DFT results

Sc$_6$FeSe$_2$ (P$\bar{6}$2m), (10$\bar{1}$0)-oriented surface, t$_{film}$ = 12.7 Å by LDA → vacuum work function 3.17 eV
La$_3$CoAl$_3$Si$_2$ (P$\bar{6}$2m), (10$\bar{1}$0)-oriented surface, t$_{film}$ = 6.1 Å by HSE06 → vacuum work function 3.03 eV
AlBiO$_4$ (Cmmm), (100)-oriented surface, t$_{film}$ = 9.7 Å by r2SCAN+D3(BJ)-ATM → vacuum work function 7.12 eV
B2 VRu (Pm$\bar{3}$m), (110)-oriented surface, t$_{film}$ = 8.4 Å by r2SCAN+SOC → vacuum work function 4.69 eV
PdAuCuSn$_2$ (P3m1), (11$\bar{2}$0)-oriented surface, t$_{film}$ = 8.8 Å by r2SCAN+SOC → vacuum work function 4.55 eV
Fe$_2$Pt$_4$Pd$_3$ (C2/m), (001)-oriented surface, t$_{film}$ = 15.4 Å by r2SCAN → vacuum work function 4.73 eV
W5Ag2 (C2/m), (110) surface, 4.4 Å film by HSE06 → vacuum work function 4.37 eV
RuPdGa$_2$ (P4/mmm), (110)-oriented surface, t$_{film}$ = 8.6 Å by HSEsol (remark: doubtful) → vacuum work function 4.89 eV
TaNbN$_2$ (P$\bar{6}$m2), (11$\bar{2}$0)-oriented surface, t$_{film}$ = 4.4 Å by vdW-DF-cx → vacuum work function 3.83 eV
NbTe$_2$, Fe substitutional on Nb in a sheet, 1-in-12 replacement by PBEsol → vacuum work function 5.02 eV
V$_2$Ru (P$\bar{3}$m1), (11$\bar{2}$0)-oriented surface, t$_{film}$ = 8.4 Å by r2SCAN → vacuum work function 4.74 eV
Nb$_5$Fe (Cmmm), (100)-oriented surface, t$_{film}$ = 9.1 Å by MS-B86bl (remark: doubtful) → vacuum work function 4.32 eV
Cs2WBr6 (Fm-3m), (111) surface, 18.3 Å film by r2SCAN → vacuum work function 4.09 eV
HfZrCN (P3m1), (11$\bar{2}$0)-oriented surface, t$_{film}$ = 4.8 Å by HSE06 → vacuum work function 3.30 eV
Sr2Ir, (110) film, about 8 Å thick by HSE06 → vacuum work function 2.79 eV
V$_4$AuCuC$_2$ (P$\bar{6}$m2), (11$\bar{2}$0)-oriented surface, t$_{film}$ = 4.3 Å by r2SCAN → vacuum work function 4.27 eV